formula  symmetry  case  method  remark  result
p(2×2)-reconstructed Si(100) slab (initially adsorbate-free, tilted dimers) with HF added at an areal density of 1.7 nm⁻²  -  recoil ejection of SiF from the surface, recoil group: whole SiF, direction: outward normal, Si-Si bonds to surface: 3, depth of group's Si below highest atom: 1.50 Å, cell: 1.18 nm², temperature: 0 K  r2SCAN+rVV10 on r2SCAN geometries  the same calculation in r2SCAN missed its lab check on differences between elements' cohesive energies  frozen-geometry removal energy E_rem of neutral SiF 6.43 eV
reaction [Te(HPO₄)(OH)₅]⁻(aq) ⇌ [Te(PO₄)(OH)₅]²⁻(aq) + H⁺(aq)  -  ligand, in any protonation state: phosphate  ωB97M-V/SMD//B3LYP-D4 with no outer waters and a literature proton hydration energy  this method missed its lab check; the method's mean absolute error on like measurements is 4.1 log units  dissociation constant (pKa, 25 °C) 6.5; standard Gibbs free energy of reaction at 25 °C 37.4 kJ mol⁻¹
V₃Si in the amorphous state  -  quenched melt, moments initialised ferromagnetically, phonons neglected  r2SCAN + Kubo-Greenwood on PBEsol geometries  the same calculation in PBEsol missed its lab check on glasses; this functional tends to overestimate metals' moments; a learned potential made the glass  spin-resolved residual resistivity, spin parallel to the initial moments 340 μΩ cm; spin-channel residual resistivity, antiparallel to the starting moments 330 μΩ cm
hexagonal Ru  P6₃/mmc  tantalum atoms randomly occupying ruthenium lattice sites, c = 6.2/100 per lattice site  PBEsol  -  crystal density 13.1 g/cm3; relative volume difference from the pristine crystal with the same number of sites (uncertain by 0.5 percentage points or more) 1.8 %
SiO₂ (amorphous, surface OH: 4.1 nm⁻²)  -  band of the bend of OH bonded to Si (mixed with the motion of the slab's own bonds; the lower in wavenumber of 2 such; one mode per cell) at the reacting site before the step O-H* + Si(nPr)Cl3 → O-Si(nPr)Cl2* + HCl, slab model with a cell area of 1.5 nm²  r2SCAN+rVV10  not checked against measurements; one small patch, and a learned potential made the glass; less sure, as it couples to atoms that were held  IR intensity per cell with the field normal to the surface 20 km/mol
cubic ordered Mg₀.₂₅Zn₀.₇₅Se  P4̄3m  substitutional Ru impurity at the Zn site, alloy with ordered site occupancies  HSE06  -  emission bandwidth at 300 K for hole capture by a center of charge -1 0.25 eV
amorphous InZnO_x (In/Zn = 1/1)  -  O atom (bonded to 2 In and 1 Zn; to 3 In and 1 Zn without the defect; 2.40 Å from the defect) at interstitial H (charge -1; as a hydroxyl; nearest metals In at 2.6 Å, In at 2.7 Å, In at 3.2 Å, In at 3.2 Å and In at 3.4 Å)  HSE06 on r2SCAN geometries  such values missed their lab check; a learned potential made the glass; it may ionize in a larger cell; metals trap two of the electrons, and in HSE06 such forms are almost never as stable as charge +1  ¹⁷O C_Q 3.44 MHz
rocksalt MgO  -  substitutional Sc impurity at the Mg site complexed with an O monovacancy, charge 0, spin 1/2, about C2v symmetry, nucleus: Mg with 5 O at 2.10 to 2.12 Å, 4.08 Å from the atom with the most spin  HSE06  the isotropic part lacks core polarization  smallest-magnitude principal value of the ²⁵Mg hyperfine tensor 6.36 MHz; ²⁵Mg principal hyperfine coupling constant of intermediate magnitude 6.46 MHz; largest-magnitude principal value of the ²⁵Mg hyperfine tensor 7.22 MHz
β-Si3N4(0001) with 6.0 NH2 and 6.0 NH per nm²  -  band of the C-C stretch of CH3 bonded to C (mixed with the wag of CH2 bonded to C and Si; one mode per cell) at the reacting site after the step N-H* + Si(nPr)(OMe)3 → N-Si(nPr)(OMe)2* + MeOH, 1.5 nm² cell  rev-vdW-DF2  such values missed their lab check in r2SCAN+rVV10; the product may have lower forms  harmonic vibrational frequency 1022 cm⁻¹
gas-phase dissociation TaCl4(hfac)⁺ → TaCl3(hfac)⁺ + Cl  -  hfac: hexafluoroacetylacetonato  ωB97M-V//ωB97X-D3(BJ)  not checked against measurements  ΔE_diss(0 K) 0.90 eV
additional B atom in a-Ta₃₆Si₁₄N₅₀  -  ensemble average over cells, tunneling effects ignored  r2SCAN + harmonic transition-state theory  not checked against measurements; the glass itself settled at a site, which makes this unsure; the glass itself settled at a saddle, which makes this unsure; a most stable site has a host atom moved to another place, and a lower one may have been missed; for H in metallic glasses such barriers are mostly above the measured ones; a learned potential made the glass; may be off by several orders of magnitude  log₁₀(D/m² s⁻¹) at 25 °C -53.1; log₁₀(D/m² s⁻¹) at 100 °C -43.8; log₁₀(D/m² s⁻¹) at 400 °C -27.2
amorphous As2Se3  -  reaction As-Se + HCl → As-Cl + H-Se of one molecule with one As-Se bond, at one 2.43 Å bond picked for a low transition state and for a low product, with the attacked As bonded to 3 Se, and the leaving Se to 2 As at an angle of 88° to the bond  PBE0-D3(BJ) on r2SCAN+rVV10 geometries  the same calculation in r2SCAN+rVV10 missed its lab check on reaction energies; a learned potential made the glass  energy of the product minus that of the free molecule plus the empty glass -0.31 eV
wurtzite GaN  P63mc  interstitial As, charge +3, no free-carrier scattering, 1e20 defects/cm³, averaged over directions  HSE06 (partly with r2SCAN force constants) + T-matrix and Boltzmann transport  the same calculation in r2SCAN missed its lab check on dopants that give free carriers; the defect's scattering is probably a little low  κ_L reduction at 300 K 64 %; additional thermal resistivity at 300 K 7.6 m K/kW
a-In-W-Zn-O (In:W:Zn = 3:1:2) containing an H_i defect  -  E_F at CBM, ½H₂ as reference state, 155-atom structure no. 2  r²SCAN  a learned potential made the glass; the activation energy is too high, to judge by measurements on In-Ga-Zn oxides  combined formation (lowest) and long-range migration energy, E_f + E_b, in the +1 charge state 0.43 eV
rhombohedral Ga2 O3  R3̄c  corundum lattice, sheared along [1̄100] on the (0001) plane, remaining stresses kept at zero  HSE06 on r2SCAN geometries  the same calculation in r2SCAN missed its lab check; in r2SCAN an instability sets in before the peak  theoretical shear strength estimated at the r2SCAN peak-stress strain 12.5 GPa
tetragonal Al3 Nb1  I4/mmm  substitutional Ru impurity at the Al site, lowest-energy inequivalent site, rich limits bounded by the elemental phases or spontaneous vacancy formation, competing compounds not considered  RPBE on r2SCAN geometries  not checked against measurements  dissolution energy of Ru from bulk Ru (Nb-rich) 0.51 eV; dissolution energy of Ru from bulk Ru (Al-rich) 1.07 eV
diamond-cubic Ge  Fd-3m  vacancy of Ge next to interstitial F, at the measured lattice, charge 0, spin 1/2, about Cs symmetry, nucleus: Ge with 3 Ge at 2.46 to 2.57 Å and 1 F at 2.82 Å, 3.75 Å from the atom with the most spin, mean of 2 alike  r2SCAN on HSE06 geometries  sensitive to the k-mesh; rough, as it's sensitive to the k-mesh; the isotropic part lacks core polarization  ⁷³Ge isotropic HF parameter a -20.6 MHz; ⁷³Ge dipolar hyperfine constant T (A∥ = a_iso + 2T) 0.62 MHz
monoclinic HfO2  P21/c  Lu on Hf's site next to W on Hf's site, charge 0, spin 1/2, about C1 symmetry, nucleus: Hf with 7 O at 2.04 to 2.32 Å, 3.41 Å from the atom with the most spin  DD-PBE0 on HSE06 geometries  -  net spin within the atom's Voronoi cell 0.008 electrons
antipolar orthorhombic (Pbca) HfO2 with La on 12.5% of the cation sites and compensating vacancies on 3.12% of the O sites, with the dopants clustered on neighbouring sites  -  fully relaxed Hf₂₈La₄O₆₂ supercell  r2SCAN+rVV10  -  mean Bader net atomic charge on lanthanum 2.14 e; mean Bader net atomic charge on hafnium 2.72 e; mean Bader net atomic charge on oxygen -1.36 e
AlN(0001), with three F for every four top Al atoms  -  recoil ejection of Al from the surface, kick along the outward normal to the Al atom, which has 3 Al-N and 2 Al-F bonds to the surface and lies 1.69 Å below the highest atom, 1.00 nm² cell at 0 K, one trajectory after a recoil of 18.23 eV  r2SCAN molecular dynamics  -  instantaneous restoring force experienced by Al at time 4.78 fs 5.54 eV/Å; instantaneous restoring force experienced by Al at time 9.96 fs 7.14 eV/Å; instantaneous restoring force experienced by Al at time 14.83 fs 2.89 eV/Å; instantaneous restoring force experienced by Al at time 21.13 fs 3.13 eV/Å; instantaneous restoring force experienced by Al at time 26.78 fs 2.10 eV/Å; instantaneous restoring force experienced by Al at time 34.02 fs 1.96 eV/Å
Mg diffusion along the coincidence interface of Cu(111) with Ti-terminated TiN(111)  -  matched at 4:3 surface cells, rotated by 30°, TiN strained by -2.4% and -2.4%  r²SCAN  this method missed its lab check; an idealized interface  Mg_Cu–V_Cu pair migration barrier along [1̄01] 0.75 eV; Mg_Cu–V_Cu pair migration barrier along [12̄1] 0.75 eV
free-standing Hf₀.₅Zr₀.₅O₂ slab (parent phase: tetragonal P42/nmc, orientation: (100), cation layers: 8)  -  indexing cell 3.6 × 3.6 × 5.2 Å, alternate-plane Hf/Zr order, substitution per face: 1 NH for O per 37 Å²  r2SCAN+rVV10  not checked against measurements; it may have no barrier to the lower form; only metastable  cation layer 1–2 spacing change vs. bulk (layer 1 at surface, avg. of both sides) -15.9 %; cation layer 2–3 spacing change vs. bulk (layer 1 at surface, avg. of both sides) 5.3 %; cation layer 3–4 spacing change vs. bulk (layer 1 at surface, avg. of both sides) 1.3 %; cation layer 4–5 spacing change vs. bulk (layer 1 at surface, avg. of both sides) -1.7 %
baddeleyite (ZrO₂)  -  substitutional Mg impurity at the Zr site complexed with an O monovacancy, charge +1, spin 1/2, on the O site with 3 Zr at a mean 2.09 Å, about C1 symmetry, nucleus: Zr with 7 O at 2.03 to 2.27 Å, 2.21 Å from the atom with the most spin  r2SCAN on HSE06 geometries  this charge is never the stable one  C_Q(⁹¹Zr) 20.5 MHz; net spin within the atom's Voronoi cell -0.012 electrons
amorphous 3:1:1 indium-gallium-zinc oxide  -  O atom (bonded to 3 In; 3.00 Å from the defect) at an O vacancy with one H 3.6 Å away (charge -1; as H on metal; the missing O was bonded to 2 In and 1 Zn; the metals nearest to the vacant site are In at 1.6 Å, In at 2.1 Å, In at 2.2 Å, Zn at 2.6 Å and Zn at 3.1 Å)  r²SCAN  not checked against measurements; a learned potential made the glass; it may ionize in a larger cell; metals trap two of the electrons, and in HSE06 such forms are almost never as stable as charge +1; without the cell's charged background, about 0.2 eV higher per unit of positive charge; with the core hole its sign may differ  initial-state O 1s binding energy relative to the average for oxygen in the defect-free film -0.44 eV; initial-state ΔBE(O 1s) vs. the same atom without the defect 0.08 eV
amorphous phase of Zr₂Al₂O₇  -  reaction Al-O + H2 → Al-H + H-O of one molecule with one Al-O bond, attack at Al 5-fold coordinated by O, leaving O linked to 2 Al and 1 Zr at 104° and 136° to the reacting bond, one 1.81 Å bond chosen for low product energy  r2SCAN+rVV10  a learned potential made the glass; the attacked bond doesn't fully break  ZPE(TS) − ZPE(free gas) − ZPE(empty glass) 0.17 eV
argutite (GeO₂)  -  substitutional Ir impurity at the Ge site, total magnetic moment 2 μB for q = +1 and 1 μB for q = 0  HSE06  such values missed their lab check  PL band width W(0 K) for electron capture by the +1 state 0.57 eV; emission bandwidth at 0 K for hole capture by a center of charge 0 0.56 eV
reactant complex of the gas-phase reaction Al(CH3CH(CH3)O)(CH3)2 + Si(OH)3(Si(OH)3) → Al(CH3CH(CH3)O)(Si(OH)3)(CH3) + Si(OH)3(CH3)  -  singlet; second reactant: a molecular model of an oxygen vacancy, which is an Si-Si bond; surface modeled: silica  PBE0-D3(BJ)//ωB97X-D3(BJ)  not checked against measurements  H(298 K) − ΣH(free reactants, 298 K) -122.6 kJ mol⁻¹
amorphous Ta2O5 with 4.7 OH per nm²  -  N atom (bonded to 2 C and Si, and to Ta of the surface) of intact adsorbed SiMe3(NMe2), coverage 0.79 per nm²  HSE06 ΔSCF on r2SCAN+rVV10 geometries  its lab check passed, but had no case like this; one small patch, and a learned potential made the glass; the surface is metastable, as it has a lower form; at best metastable, as a reacted form is lower  BE(N 1s) relative to E_vac of the surface prior to adsorption (single-line experimental calibration) 403.50 eV
parallel-plate capacitor of wurtzite-type Al₀.₆₇Sc₀.₃₃N(0001) with both Mo(110) plates grounded  -  8 cation planes thick, ordered alloy with zigzag chains of the rarer cation, bcc Mo strained to fit the film, abrupt single-domain model, with Pt in place of the metal of the electrode's first plane at its top interface  LDA on r2SCAN+rVV10 geometries  not checked against measurements; an electrode reconstructed; such voltages were far off in lab checks, mostly with the wrong sign  top-minus-bottom electron barrier asymmetry at D = 0, expressed as a voltage 0.51 V
IrCl adsorbed on the mixed aluminum/iridium-terminated (110) face of IrAl already covered with 4.9 iodine atoms per square nanometer  -  periodic surface cell of 1.02 square nanometres  rev-vdW-DF2  -  nearest-neighbour Ir_ads–Al_surf distance 2.36 angstrom; shortest bond from adsorbate Ir to surface Ir 2.79 angstrom; nearest-neighbour Cl_ads–Ir_surf distance 2.49 angstrom; iridium–chlorine bond length in the adsorbate 2.31 angstrom
In₂O₃ (amorphous)  -  O atom (bonded to 4 In; 2.91 Å from the defect) at interstitial H (charge -1; as H on metal; nearest metals In at 1.7 Å, In at 3.1 Å, In at 3.1 Å, In at 3.2 Å and In at 3.5 Å)  LAK on r2SCAN geometries  such values missed their lab check; a learned potential made the glass; usually not the lowest form at this charge; includes a lasting rearrangement of the glass; the sign means little, as η is near 1  ¹⁷O C_Q -1.94 MHz
zincblende GaAs  F4̄3m  substitutional B impurity at the Ga site complexed with a Ga monovacancy, charge 0, spin 3/2, about Cs symmetry, nucleus: Ga with 4 As at 2.44 to 2.49 Å, 2.49 Å from the atom with the most spin, mean of 2 alike  DD-PBE0 on HSE06 geometries  the ground state is unsure; the isotropic part lacks core polarization  Fermi contact term for ⁶⁹Ga -13.8 MHz; Ga-69 dipolar hyperfine constant A_dip (A∥ = A_iso + 2A_dip) 1.62 MHz